Calculated properties

zircon-type hafnium silicate, Na_Si, growth conditions chosen to minimise the dopant's formation energy, chemical potentials of -2.61 eV (Na) and -7.1 eV (Si) referenced to the elements by r2SCAN with HSE06 band edges (remark: not converged with the cell's size; an unsure finite-size correction; not checked against measurements) → formation energy at the VBM for charge state -3 14.62 eV, formation energy (EF = Eg/2) 3.75 eV
zinc-blende GaP (space group F-43m), Hg on Ga's site, charge 0, spin 1/2, about Cs symmetry, nucleus: Ga with 4 P at 2.34 to 2.37 Å, 2.34 Å from the atom with the most spin, mean of 2 alike by PBEsol on HSE06 geometries (remark: probably depends on the cell's size; sensitive to the k-mesh) → net unpaired spin inside the atomic Voronoi polyhedron 0.005 electrons
alpha-Al2O3 (space group R-3c), Ir on Al's site, charge -1, spin 1/2, about C1 symmetry, nucleus: O with 3 Al at 1.82 to 2.01 Å and 1 Ir at 2.08 Å, 2.08 Å from the atom with the most spin by HSE06 → isotropic hyperfine parameter a for ¹⁷O -9.40 MHz, anisotropic part b of the ¹⁷O hyperfine interaction (A∥ = a_iso + 2b) -1.87 MHz, e²qQ/h for ¹⁷O 3.01 MHz, nuclear quadrupole coupling asymmetry η 0.81, net unpaired spin inside the atomic Voronoi polyhedron 0.006 electrons, l = 0 projected spin population in the atom's PAW sphere 0.001 electrons
B at the grain boundary of a Σ5 (001) twist bicrystal of fcc Cu, solute coverage of 1.56 nm⁻² by RPBE (remark: the same calculation in r2SCAN missed its lab check) → E_seg at the most stable site (reference: most stable site in bulk Cu, negative = bound) -1.28 eV
isolated Ag adatom at the B-type step (triangular microfacet) on Zn(0001) by transition-state theory on RPBE with r2SCAN+rVV10's prefactor (remark: the same calculation in r2SCAN+rVV10 missed its lab check on barriers; the prefactor is assumed, and may be tenfold off; only a scale, as the barrier is under 3 kT) → interlayer mass-transport rate per path, exchange mechanism, downward, at 25 °C 4e+11 s⁻¹, interlayer mass-transport rate per path, exchange mechanism, downward, at 100 °C 5.1e+11 s⁻¹, interlayer mass-transport rate per path, exchange mechanism, downward, at 250 °C 6.6e+11 s⁻¹, interlayer mass-transport rate per path, exchange mechanism, downward, at 400 °C 7.6e+11 s⁻¹
bcc W symmetric tilt Σ9 (221)/[1-10] GB with O solute, one impurity atom per 0.90 nm² by r²SCAN (remark: only its sign was checked against measurements) → solute-induced change in the work of separation per solute atom in the Rice-Wang model, lowest-energy site on either fracture surface (negative = embrittling) -1.79 eV, segregation-induced change in ideal work of fracture per unit area, solute at its most stable site on either fracture surface -0.32 J/m^2
HfO2/SiO2 dielectric stack on the (001) surface of Si0.5Ge0.5 constrained in plane to the Si lattice constant, Si atom (bonded to 2 Si at 2.40 to 2.44 Å and 1 Ge at 2.46 Å; 0.0 Å from the defect's centre; 0.2 Å into the Si0.5Ge0.5 from the Si0.5Ge0.5/SiO2 interface at the channel's upper face) at a Si dangling bond (backed by two Si and one Ge) (charge -1; 0.2 Å into the Si0.5Ge0.5 from the Si0.5Ge0.5/SiO2 interface at the channel's upper face) in a stack by r2SCAN ΔSCF on HSE06 geometries (remark: atoms' shifts narrowly missed their lab check; one small model of the interface; the alloy is an ordered stand-in; the frozen core made Si's shifts 12% too large in test molecules) → Si 2p core-level shift (CLS) referenced to the same atom in the defect-free cell -1.35 eV
regular As-As bond with added 2 F near the interface of Al2O3 on As-terminated In0.5Ga0.5As(001), 1.2 Å below the upper Al2O3/As-terminated In0.5Ga0.5As(001) interface (interface 1), in the In0.5Ga0.5As by HSE06 (remark: one site in one model; the passivant doesn't stay bonded at the defect; the defect moves or rebonds away from this site; includes a wider rearrangement of the stack; not checked against measurements) → binding energy (positive if bound) relative to 2 separate atoms of interstitial F 8.6 Å into the In0.5Ga0.5As (Fermi level at the VBM of In0.5Ga0.5As) 4.07 eV, binding energy (positive if bound) relative to 2 separate atoms of interstitial F 8.6 Å into the In0.5Ga0.5As (Fermi level at mid-gap of In0.5Ga0.5As) 3.81 eV, binding energy (positive if bound) relative to 2 separate atoms of interstitial F 8.6 Å into the In0.5Ga0.5As (Fermi level at the CBM of In0.5Ga0.5As) 3.30 eV
gaseous PMe2(NHMe), name: dimethyl(methylamino)phosphine by binary-encounter-Bethe (BEB) theory on G0W0 levels//ωB97X-D3(BJ) (remark: not checked against measurements) → total ionization cross section at an incident electron energy of 10 eV 0.421 Å², total ionization cross section at an incident electron energy of 12 eV 1.16 Å², total ionization cross section at an incident electron energy of 15 eV 2.74 Å², total ionization cross section at an incident electron energy of 20 eV 6.43 Å², total ionization cross section at an incident electron energy of 30 eV 11.6 Å², total ionization cross section at an incident electron energy of 50 eV 15.5 Å²
hydroxyl-covered (0001) face of hexagonal La2O3 with an areal density of 10.0 OH nm⁻², reaction O-AlCl2* + H2O → O-AlCl(OH)* + HCl (co-reactant's ligand exchange; following O-H* + AlCl3 → O-AlCl2* + HCl; the grafted Al is bonded to one O and one OH of the surface), periodic surface cell, 1.20 nm² by r2SCAN+rVV10 (remark: not checked against measurements; other bonds change too) → reaction energy ΔE, separated reactants → separated products 0.43 eV, reaction energy from separated reactants to adsorbed products, before desorption 0.13 eV, desorption energy of the gas-phase product 0.29 eV
the reaction SiCl4* → SiCl3* + Cl* on Si-terminated tetragonal WSi2(112) precovered with 9.6 CO per nm², 1.24 nm² cell by harmonic transition-state theory on RPBE//rev-vdW-DF2 (remark: the surface itself rearranges; the layer rearranges into a lower form than its reference; the layer has a lower arrangement that the search missed; the barrier may be too high, as the path starts above the reactants' lowest state; counts from the reactant's rearranged layer; the top may be too high, as its layer is in a higher form than the reactant's; the search may have missed a lower arrangement of the layer; may include a further rebuilding of the surface; the layer is metastable; the barrier may be too low, as DFT didn't follow the whole path; may be too fast, as any rise to the separated fragments isn't counted; the reactant is unbound in this method, so this means little) → log10(kf/s⁻¹) at 200 °C -5.3, log10(kf/s⁻¹) at 300 °C -2.1, log10(kf/s⁻¹) at 400 °C 0.2
thermal ALD of nickel on Ni(111) from bis(ethylcyclopentadienyl)nickel(II), then N2H4, doses: 10 Pa for 2 s then 100 Pa for 10 s, with 5 s purges by a mean-field microkinetic model on r2SCAN+rVV10//rev-vdW-DF2 (worse than guessing on published processes) (remark: this model missed its lab check; the model has no sink for the precursor's carbon, so any that stays limits growth; saturation is unsure, as dense layers rebuild the surface; no growth of Ni, with solid C favoured; that may be false, as this functional puts deposition too far uphill) → net per-cycle Ni growth at 100 °C 0.00 atoms/nm², net per-cycle Ni growth at 200 °C 0.00 atoms/nm², net per-cycle Ni growth at 300 °C 0.00 atoms/nm²
hydroxylated monoclinic ZrO2(001) with a bridging OH coverage of 7.5 per nm², in which 3.7 OH per nm² have been replaced by Cl, 1.07 nm^2 surface supercell by r2SCAN+rVV10 → mean atoms-in-molecules (AIM) charge by Bader partitioning for added Cl with Zr coordination number 2 -0.69 e, r(Cl-Zr), average bond length for added Cl atoms bonded to 2 Zr 2.694 Å
Si (space group Fd-3m), ordered alloy with Se on 1 of 16 Si sites, neutral Si15Se cell of symmetry R3m by r²SCAN (remark: a metastable form, as the cell has a lower one with no load) → mean lattice parameter ⟨a⟩ (host-cell basis) 5.459 Å, averaged lattice parameter α (host-cell basis) 89.36 °, mean interaxial angle β of the host cell 89.36 °, mean interaxial angle γ of the host cell 89.36 °
a free-standing (010) film of 6 cation layers cut from polar orthorhombic (Pca21) Hf0.5Zr0.5O2, polar axis c, Hf and Zr in alternate planes, 2×1 cell, bare, doped with 2 Gd for Hf and 1 O vacancy per 53 Å² cell, dopants in the outermost cation layer by one-shot HSE06 on r2SCAN+rVV10 orbitals and geometries (remark: not checked against measurements) → solution energy relative to bixbyite Gd2O3 and monoclinic HfO2 -0.043 eV per Gd
hydroxylated wurtzite ZnO(0001), with 5.6 bridging OH per nm², recoil ejection of Zn from the surface, kick along the outward normal to the Zn atom, which has 4 Zn-O bonds to the surface and lies 2.37 Å below the highest atom, 1.08 nm² cell at 0 K, one trajectory after a recoil of 12.24 eV, the departing fragment being the kicked atoms with any ligands that hung on them, less any that have broken away by r2SCAN molecular dynamics → sphere-projected magnetic moment of the leaving fragment at 8.8 fs 0.00 Bohr magnetons, sphere-projected magnetic moment of the leaving fragment at 17.8 fs 0.00 Bohr magnetons, sphere-projected magnetic moment of the leaving fragment at 28.23 fs 0.00 Bohr magnetons, sphere-projected magnetic moment of the leaving fragment at 41.73 fs 0.14 Bohr magnetons, sphere-projected magnetic moment of the leaving fragment at 56.73 fs 0.24 Bohr magnetons, sphere-projected magnetic moment of the leaving fragment at 73.23 fs 0.28 Bohr magnetons
Si-Ge bond oxidation in an aqueous medium with H2SO5 as the oxidizing agent (SiGe represented by a Si(GeH3)(OH)2-GeH3 cluster), extra explicit H2O: 3, etchant: 1 M and preassociated, oxidation: multistep by ωB97M-V/SMD//B3LYP-D4 (remark: this method missed its lab check; the change with temperature is unreliable; ωB97M-V's barriers for Ge and SiGe are far above those from measured etch rates) → Gibbs energy of activation at 80 °C taken as the largest increase from the reactants or any preceding minimum 89.4 kJ mol⁻¹, log10(k_Eyring/s⁻¹) per bond at 80 °C with 1 mol/L pre-associated etchant -0.4, Gibbs energy of activation at 130 °C taken as the largest increase from the reactants or any preceding minimum 99.0 kJ mol⁻¹, log10(k_Eyring/s⁻¹) per bond at 130 °C with 1 mol/L pre-associated etchant 0.1
wurtzite gallium nitride (space group P6_3mc), As_N–Cd_Ga center, lowest-energy configuration for each charge state by DD-r2SCAN (remark: not checked against measurements) → P_min (q = 0), lowest principal value of the elastic dipole tensor Pij (P > 0 for expansion) 23.2 eV, median of the three elastic dipole tensor eigenvalues for the defect with charge 0 (positive when the crystal tends to expand) 33.5 eV, maximum eigenvalue of the elastic dipole tensor Pij for q = 0 (positive = expansive) 34.8 eV
ordered PbZr0.5Ti0.5O3 (space group R3m), Nb_Pb, Wyckoff 3a site, 9-fold coordinated by O, mean neighbour distance 2.77 Å by r²SCAN → net atomic charge of Nb from Bader analysis, defect charge state +3 2.79 e, net atomic charge of Nb from Bader analysis, defect charge state +2 2.43 e, net atomic charge of Nb from Bader analysis, defect charge state +1 2.11 e, net atomic charge of Nb from Bader analysis, defect charge state 0 1.89 e, net atomic charge of Nb from Bader analysis, defect charge state -1 1.70 e
non-crystalline In–Ga–Zn oxide with [In]:[Ga]:[Zn] = 5:1:3, O atom (neighbours In at 2.02 Å (which has 4 O), In at 2.17 Å (6 O), In at 2.18 Å (6 O); 3.15 Å from the defect) at an O vacancy with one H 2.3 Å away (charge 0; as H on metal; the missing O was bonded to 3 In and 1 Zn; the metals nearest to the vacant site are In at 1.9 Å, In at 2.0 Å, In at 2.7 Å, Zn at 2.7 Å and In at 3.4 Å) by HSE06 on r2SCAN geometries (remark: a learned potential made the glass; the structure isn't a minimum in HSE06; this form is never the stable one in HSE06) → site-projected s spin magnetisation (PAW sphere) 0.005 electrons, atomic p spin population (PAW sphere) 0.061 electrons
cubic gallium arsenide, Ga_As–Ga_As center, charge +1, spin 1/2, about Cs symmetry, nucleus: Ga with 4 As at 2.44 to 2.45 Å, 5.72 Å from the atom with the most spin, mean of 2 alike by r2SCAN on HSE06 geometries (remark: the ground state is unsure; the isotropic part lacks core polarization; in a test radical the isotropic part was over 25% off the all-electron value) → A_iso(⁶⁹Ga) 26.4 MHz, axial hyperfine coupling constant b of ⁶⁹Ga (with A∥ = a + 2b) 7.54 MHz
Ag3Sn (space group Pmmn), D0a, b < c < a, (010)[100] shear, other stress components relaxed by r²SCAN → length of the most stretched Ag–Sn bond at 10.5% shear strain 3.146 Å, length of the most stretched Ag–Sn bond at 12.1% shear strain 3.180 Å, length of the most stretched Ag–Sn bond at 14% shear strain 3.222 Å, length of the most stretched Ag–Sn bond at 17.5% shear strain 3.301 Å
fluorinated m-HfO2(001) with 7.6 bridging F/nm², F atom (bonded to Cl, and to Hf of the surface) of intact adsorbed ClF3, θ = 0.95 nm⁻² by HSE06 ΔSCF on r2SCAN+rVV10 geometries (remark: not checked against measurements; one of several forms of this termination; the surface is metastable, as it has a lower form; at best metastable, as a reacted form is lower; less sure, as electrons probably drifted into a level that the hole pulls down) → F 1s XPS peak shift on the binding-energy scale (zero at F bonded to Cl in gas-phase ClF3, with its heavy neighbor 1.71 Å away) -0.66 eV
Ga-Zn-O in the amorphous phase (Ga:Zn at. ratio 1:5), O atom (bonded to 4 Zn; 3.70 Å from the defect) at an O vacancy holding two H (charge +2; as one H on metal and a hydroxyl; the missing O was bonded to 2 Ga and 1 Zn; nearest metals Ga at 1.7 Å, Zn at 2.0 Å, Ga at 2.9 Å, Zn at 3.0 Å and Ga at 3.3 Å) by HSE06 on r2SCAN geometries (remark: such values missed their lab check; a learned potential made the glass; the sign means little, as η is near 1) → ¹⁷O quadrupole coupling C_Q (eQV_zz/h) -3.76 MHz